Calculated properties

* trigonal Te [P3_121], point defect Ta(i): r²SCAN+rVV10 (remark: the spin is unsure; a lower state may be missing) local moment on the Ta atom (charge 0, in its PAW sphere) 0.29 μB
* hexagonal BN, point defect Ta(i): r²SCAN+rVV10 (remark: the spin is unsure; a lower state may be missing) local moment on the Ta atom (charge 0, in its PAW sphere) 0.64 μB
* alpha-Al2O3 [R-3c], interstitial Ta: r²SCAN (remark: the spin is unsure; a lower state may be missing) local moment on the Ta atom (charge 0, in its PAW sphere) 0.63 μB, local moment on the Ta atom (charge -2, in its PAW sphere) 0.60 μB
* ceria (CeO2) [Fm-3m], point defect Ta(i): r²SCAN (remark: the spin is unsure; a lower state may be missing; this charge state isn't settled) local moment on the Ta atom (charge +3, in its PAW sphere) 0.69 μB